[r2SCAN meta-GGA] As2MgNi3 (C2/m): resistivity times mean free path along worst axis = 21.8 ×10⁻¹⁶ Ω m²
[r2SCAN meta-GGA] K3Ca2TcO6 (C2/m): volume = 15 Å³/atom
[r2SCAN meta-GGA] Ca4F12K3 (Im-3): magnetisation = 0.034 T, spin polarisation at Fermi level = -100 %
[r²SCAN+U+rVV10] BrClMn (C2/m): nearest neighbours (Mn–Cl) = 2.55 Å, nearest neighbours (Mn–Br) = 2.68 Å
[r2SCAN meta-GGA] Al3CoGd3Si2 (P-62m): nearest neighbours (Co–Al) = 2.63 Å, nearest neighbours (Al–Si) = 2.73 Å, nearest neighbours (Gd–Co) = 2.79 Å
[r2SCAN meta-GGA] CsRu(SO4)2 (C2/m): quadrupole coupling size (Ru) = 186 MHz, highest NQR line (Ru) = 52.3 MHz, field gradient Vzz (S) = -2.44 ×10²¹ V/m², field gradient's asymmetry (S) = 0.10, quadrupole coupling size (S) = 4.10 MHz, highest NQR line (S) = 2.05 MHz
[HSE06 hybrid DFT] calcite-type BCrO3: calculated band gap = 4.2 eV
[r2SCAN meta-GGA] orthorhombic HfO3Sr (Pnma): distance to the next valence band = 0.00 eV
[r2SCAN meta-GGA] Co4In (I4/m): colour CIELAB (L*) = 82, colour CIELAB (a*) = -1, colour CIELAB (b*) = 6, colour CIELAB (C*) = 6
[r2SCAN meta-GGA] CPTiV (P6_3mc): electrons per atom (filled shells, P 3p) = 3.7, band centre from the Fermi level (filled shells, P 3p) = -3.89 eV
[r²SCAN+rVV10] Ac4Bi2N2S (C2/m): mean Bader charge (Bi) = -1.21 e, mean Bader charge (Ac) = 1.88 e, mean Bader charge (N) = -1.84 e, mean Bader charge (S) = -1.45 e
[r2SCAN meta-GGA] RhPtCuIn (F-43m): formation energy = -0.3 eV/atom
[r2SCAN meta-GGA] TiTe (P-6m2): reflectance (450 nm) = 43 %, reflectance (550 nm) = 42 %, reflectance (633 nm) = 48 %, reflectance (650 nm) = 47 %
[r2SCAN meta-GGA] MgY4Zn5 (P4/mmm): electrons per atom (filled shells, Y 4d) = 2.6, band centre from the Fermi level (filled shells, Y 4d) = -1.78 eV, electrons per atom (filled shells, Zn 3d) = 9.9, band centre from the Fermi level (filled shells, Zn 3d) = -7.28 eV
[r2SCAN meta-GGA] Cu4GaZn3 (P4/mmm): width of hyperbolic range = 0.00 eV, mean interband ε2 from 800 to 2500 nm = 7.1
[r2SCAN meta-GGA] Er2Os3Ga10 (P4/mbm): electrons per atom (filled shells, Er 5d) = 2.3, band centre from the Fermi level (filled shells, Er 5d) = -3.00 eV, electrons per atom (filled shells, Os 5d) = 7.1, band centre from the Fermi level (filled shells, Os 5d) = -2.50 eV, electrons per atom (filled shells, Ga 4s) = 1.0, band centre from the Fermi level (filled shells, Ga 4s) = -7.15 eV